First-principles data

Experimentally, Ta2O5 (phase not stated) has a formation enthalpy of -2091.6 kJ/mol (298 K).
Task: estimate the optB88-vdW result for orthorhombic tantala (Pmm2).
Answer: E_form -3.14 eV atom⁻¹

Task: estimate the HSE06@PBE result for trigonal ordered W0.5Mo0.5S1.5Se0.5 (P3m1) (ε_biax = -4.5% in the (0001) plane).
Answer: computed direct gap Eg,dir 2.103 eV